transition-state theory on r2SCAN+rVV10 predicts that the reaction [C4H11O2Si]* + Ru(tmm)(CO)3 → [C4H11O2Si]Ru(tmm)(CO)2* + CO (Ru(tmm)(CO)3 = tricarbonyl(trimethylenemethane)ruthenium) at a full inhibitor layer of butyltrihydroxysilane (bound by Si(nBu)(OH)3 + H* → SiC4H11O2* + H2O; 2.8 per nm²) on amorphous SiO₂ surface bearing 4.1 OH groups per nm² (1.45 nm² cell, gas at 10 Pa) (remark: not checked against measurements; one patch of a glass that a learned potential made; the separated products may be too high; the slab has a lower form; with estimated vibrations) has an Arrhenius activation energy for desorption of the gaseous product at 250 °C of 0.26 eV, a log10 of the frequency factor for desorption of the gaseous product in s⁻¹ at 250 °C of 15.1 and a lg(k_des/s⁻¹) for gaseous product desorption, T = 250 °C of 12.6.
transition-state theory on r2SCAN+rVV10 gives the reaction O-H* + HfCl4 → O-HfCl3* + HCl on amorphous HfO2 with 6.7 OH per nm² (1.19 nm² cell, gas at 10 Pa) (remark: not checked against measurements; one patch of a glass that a learned potential made) an Arrhenius activation energy for desorption of the gaseous product at 250 °C of 0.19 eV, a log10 of the frequency factor for desorption of the gaseous product in s⁻¹ at 250 °C of 14.2 and a lg(k_des/s⁻¹) for gaseous product desorption, T = 250 °C of 12.4.
transition-state theory on ωB97M-V//r2SCAN+rVV10 gives the reaction Ru(dmbd)(CO)3 → Ru(dmbd)(CO)2* + CO (Ru(dmbd)(CO)3 = tricarbonyl(2,3-dimethylbutadiene)ruthenium) on Si(100)-(2×1), with one H on each dimer atom (1.18 nm² cell, gas at 10 Pa) (remark: not checked against measurements; with estimated vibrations) an Arrhenius activation energy for desorption of the gaseous product at 250 °C of 0.17 eV and a lg(k_des/s⁻¹) for gaseous product desorption, T = 250 °C of 10.7.
transition-state theory on optB88-vdW//r2SCAN+rVV10 gives the reaction [C6H6N]* + Mo(PhEt)2 → [C6H6N]Mo(PhEt)* + PhEt (Mo(PhEt)2 = bis(ethylbenzene)molybdenum) at a full inhibitor layer of aniline (bound by aniline + OH* → C6H6N* + H2O; 4.5 per nm²) on amorphous Al2O3 with 7.2 OH per nm² (1.11 nm² cell, gas at 10 Pa) (remark: not checked against measurements; one patch of a glass that a learned potential made; the slab has a lower form; with estimated vibrations) an Arrhenius activation energy for desorption of the gaseous product at 250 °C of 0.69 eV and a lg(k_des/s⁻¹) for gaseous product desorption, T = 250 °C of 10.1.
transition-state theory on optB88-vdW//r2SCAN+rVV10 predicts that the reaction O-H* + MoO2(acac)2 → O-MoO2(acac)* + Hacac (MoO2(acac)2 = bis(acetylacetonato)dioxomolybdenum) on β-Si₃N₄(0001) with surface group densities of 6.0 nm⁻² (OH) and 6.0 nm⁻² (NH) (1.50 nm² cell, gas at 10 Pa) (remark: not checked against measurements; the slab has a lower form) has an Arrhenius activation energy for desorption of the gaseous product at 250 °C of 0.67 eV and a lg(k_des/s⁻¹) for gaseous product desorption, T = 250 °C of 11.0.
transition-state theory on r2SCAN+rVV10 gives the reaction C6H6N* + H* → aniline at a full inhibitor layer of aniline (bound by aniline + OH* → C6H6N* + H2O; 4.2 per nm²) on Cu2O(100) with 5.6 bridging OH per nm² (a model of copper's native oxide) (1.43 nm² cell) (remark: this method missed its lab check on layers' densities and losses) an Arrhenius activation energy for desorption of the gaseous product at 250 °C of 1.74 eV, a log10 of the frequency factor for desorption of the gaseous product in s⁻¹ at 250 °C of 18.5 and a lg(k_des/s⁻¹) for gaseous product desorption, T = 250 °C of 1.7.
transition-state theory on rev-vdW-DF2//r2SCAN+rVV10 gives the reaction O-H* + HfCl4 → O-HfCl3* + HCl on amorphous TiO₂ surface bearing 4.1 OH groups per nm² (1.46 nm² cell, gas at 10 Pa) (remark: not checked against measurements; one patch of a glass that a learned potential made; with estimated vibrations) an Arrhenius activation energy for desorption of the gaseous product at 250 °C of 0.40 eV and a lg(k_des/s⁻¹) for gaseous product desorption, T = 250 °C of 11.9.
transition-state theory on rev-vdW-DF2//r2SCAN+rVV10 predicts that the reaction C5H14NSi* + H2 → SiMe3(NMe2) + H* at a full inhibitor layer of (dimethylamino)trimethylsilane (bound by SiMe3(NMe2) → SiC5H14N* + ½ H2; 1.9 per nm²) on bare Ru(0001) (1.57 nm² cell, gas at 10 Pa) (remark: r2SCAN+rVV10 missed its lab check on layers' densities and losses) has an Arrhenius activation energy for desorption of the gaseous product at 250 °C of 0.88 eV and a lg(k_des/s⁻¹) for gaseous product desorption, T = 250 °C of 10.1.